First-principles data

compound  space group  functional  result
TiCoSn  #216  AM05  heat of formation -0.34 eV/atom
tetragonal KBH4  -  DFT (r2SCAN)  atomisation energy per atom 3.18 eV/atom